Simulation summary

crystal & space group & case & theory & remark & Seebeck coefficient at 900 K (doping 1e+18 per cm³) [μV/K] & Seebeck coefficient at 900 K (doping 1e+19 per cm³) [μV/K] & Seebeck coefficient at 900 K (doping 1e+20 per cm³) [μV/K] & Seebeck coefficient at 900 K (doping 1e+21 per cm³) [μV/K] \\
\hline
erbium tungsten carbide (ErWC$_2$) & Pnma, No. 62 & mobile holes (h⁺) & r2SCAN+SOC & The undoped crystal's own electrons and holes change the coefficient by 10 μV/K or more up to 10²¹ per cm³ at 300 K, up to 10²¹ at 600 K and up to 10²¹ at 900 K, and the second set's often at heavier doping and lower temperature too. Those values, of which some even have their sign reversed, hang on the overlap, and on giving electrons and holes the same relaxation time. r2SCAN can close a real gap & -5 & -5 & -5 & -6 \\
PtS$_4$F & P$\bar{1}$, No. 2 & mobile holes (h⁺) & HSE06+SOC & - & 740 & 542 & 346 & 163 \\